Q: What does PET-MAD-S 1.6+D3(BJ) (machine-learned potential) give for K2TaNbO6 (Pm)?
A: The average volume per atom is 13 A^3/atom.

Q: What does rVV10 give for Fe3CoNi8 (P2/m)?
A: The density of states within about 0.4 eV of the Fermi energy is 0.860 states/eV per atom, the spin polarization near the Fermi level is -56.09 % and the largest on-site spin moment is 2.844 μ_B.

Q: What does rSCAN give for Al2Mo (Fm-3m) (remark: doubtful)?
A: The E_f is 0.4 eV atom⁻¹.

Task: estimate the WC result for CsTlAs2F12 (P-1) (-3.6% equibiaxial strain in (001)).
Answer: average electron effective mass 1.03 m₀